First-principles data

Co1 Ga1 Mg1 (space group Cmcm), (011) slab; DFT (r2SCAN); specific surface energy: 1.38 J/m^2
Fe1 Mg1 Pt6 (space group P4/mmm), (112) slab; DFT (r2SCAN); specific surface energy: 1.75 J/m^2
As2 Pd1 (space group C2/c), (111) slab; DFT (r2SCAN) (remark: may be polar); specific surface energy: 1.03 J/m^2
MnAl6 (space group Cmcm), (100) surface; DFT (r2SCAN); specific surface energy: 1.29 J/m^2
Bi3 S2 Se2 (space group C2/m), (201) slab; r²SCAN+rVV10 (remark: perhaps lowered by a distortion); specific surface energy: 0.27 J/m^2
PbTe (space group P63/mmc), (10-11) surface; r²SCAN+rVV10; specific surface energy: 0.38 J/m^2
NiAs-type PtBi (space group P63/mmc), (11-20) slab; DFT (r2SCAN); specific surface energy: 0.68 J/m^2
half-Heusler ScRhTe, (210) slab; DFT (r2SCAN); specific surface energy: 1.21 J/m^2
Rb2CaCl4 (space group I4/mmm), (110) surface; r²SCAN+rVV10; specific surface energy: 0.28 J/m^2
Mn1 Si1 Zr1 (space group Pnma), (101) slab; DFT (r2SCAN); specific surface energy: 2.20 J/m^2
As1 Ga1 In1 P1 (space group R3m), (10-11) slab; DFT (r2SCAN); specific surface energy: 0.86 J/m^2
Ba1 S4 Sn3 (space group P21/m), (100) slab; r²SCAN+rVV10; specific surface energy: 0.37 J/m^2